Simulation summary

compound & space group & method & imaginary part of the dielectric constant due to interband transitions at 0.5 eV & imaginary part of the dielectric constant due to interband transitions at 0.75 eV & imaginary part of the dielectric constant due to interband transitions at 1 eV & imaginary part of the dielectric constant due to interband transitions at 1.25 eV & imaginary part of the dielectric constant due to interband transitions at 1.5 eV & imaginary part of the dielectric constant due to interband transitions at 2 eV \\
\hline
Mg2Pt3Al9 & Cmcm & r2SCAN & 51 & 36 & 33 & 29 & 31 & 31 \\
Ni3Rh4 & Immm & r2SCAN & 155 & 86 & 62 & 54 & 45 & 32 \\